Calculated properties

We ran r2SCAN meta-GGA on an O atom (bonded to 2 Ga and 2 Zn; 2.98 Å from the defect) at an O vacancy holding one H (charge +1; as H on metal; the missing O was bonded to 2 In and 1 Zn; nearest metals In at 2.0 Å, Zn at 2.1 Å, In at 2.1 Å, Zn at 2.9 Å and Ga at 3.6 Å) in amorphous In-Ga-Zn oxide (In:Ga:Zn = 2:1:2) (remark: such values missed their lab check; a learned potential made the glass) and found that its C_Q(¹⁷O) is -2.52 MHz and its ηQ is 0.42.
When an O atom (bonded to 1 In and 2 Ga; 3.89 Å from the defect) at interstitial H (charge +1; as a hydroxyl; nearest metals Ga at 2.4 Å, In at 2.6 Å, Ga at 2.7 Å, Ga at 2.9 Å and Ga at 3.0 Å) in amorphous oxide of In and Ga in the atomic ratio 1:5 is calculated with LAK on r2SCAN geometries (remark: such values missed their lab check; a learned potential made the glass), the C_Q(¹⁷O) is 5.39 MHz.
When an O atom (bonded to 3 Ga; 3.78 Å from the defect) at an O vacancy holding one H (charge -1; as H on metal; the missing O was bonded to 3 Ga; nearest metals Ga at 1.5 Å, Ga at 1.7 Å, Ga at 2.0 Å, Ga at 3.1 Å and Ga at 3.3 Å) in Ga2O3 with an amorphous structure is calculated with LAK on r2SCAN geometries (remark: such values missed their lab check; a learned potential made the glass; metals trap two of the electrons), the C_Q(¹⁷O) is 6.40 MHz.
We ran LAK on r2SCAN geometries on an O atom (bonded to 3 In; to 2 In and 1 Ga without the defect; 3.33 Å from the defect) at an O vacancy holding two H (charge 0; as two H on metals; the missing O was bonded to 2 In and 2 Ga; nearest metals In at 1.9 Å, Ga at 2.1 Å, In at 2.1 Å, Ga at 2.9 Å and Ga at 3.4 Å) in amorphous oxide of In and Ga in the atomic ratio 2:1 (remark: such values missed their lab check; a learned potential made the glass; includes a lasting rearrangement of the glass) and found that its C_Q(¹⁷O) is -2.55 MHz.